Calculated properties

MgZr2N3 (No. 71) was studied in r²SCAN, where its shear elastic modulus equals 162 GPa and its tensile modulus equals 392 GPa. A (001) slab of Rh8Zn6Te (No. 123) was studied in the study of a molecule's splitting in DFT (r²SCAN, on a path from the gas that only a learned potential relaxed) (remark: on (001)), where its DFT-r2SCAN reaction barrier for H2 dissociation starting from the free molecule and clean surface equals 0 eV.